Computed values

Formula	Case	Method	Remark	Singlet–triplet electronic energy gap (E$_S$ − E$_T$) [eV]
gaseous Ta(NEtMe)2⁺	triplet, rearranged, cation of: bis(ethylmethylamido)tantalum	PBE0-D3(BJ)//ωB97X-D3(BJ)	the singlet is spin-contaminated, so the true gap may differ much; a ground state's spin is unsure	0.10
gaseous TiCp(NH2)2⁻	triplet, anion of: diamido(cyclopentadienyl)titanium	ωB97M-V//ωB97X-D3(BJ)	the singlet is spin-contaminated, so the true gap may differ much	0.17